Computed values

Compound, System, Method, Remark, Log10 of the uptake rate on Si3N4 over that on SiO2 (250 °C), Log10 of the uptake rate on Si3N4 over that on SiO2 (400 °C), Log10 of the uptake rate on Si3N4 over that on SiO2 (550 °C)
"amorphous Si3N4 with NH2 and NH site densities of 4.3 and 4.3 nm⁻², respectively, vs. amorphous SiO2 with an OH site density of 4.1 nm⁻²", "initial uptake of MoCl5 after the inhibitor trimethoxy(propyl)silane (100 Pa; a full layer wherever it stays), precursor at 10 Pa", transition-state theory on r2SCAN+rVV10 (no better than guessing on published processes), "this method missed its lab check on sticking probabilities; first steps on ideal surfaces, not a film's selectivity; one patch of a glass that a learned potential made; the slab has a lower form; this approach missed its lab check on selectivity; uptake on Si3N4 may be too high; uptake on SiO2 may be too low", 1.0, 1.7, 1.7